crystal	space group	system	method	result
hexagonal iridium monoboride (IrB)	P-6m2	-	r2SCAN	average volume per atom 10.8 Å^3/atom
cubic NiSbSe	P2₁3	(100) surface, non-spin-polarized	r²SCAN+rVV10	work function 4.78 eV
triclinic Ca₄N₄Os	P-1	-	r2SCAN	average volume per atom 15.2 Å^3/atom
orthorhombic Na₂S₂Zn	Ibam	-	HSE06	theoretical VBM–CBM gap 3.57 eV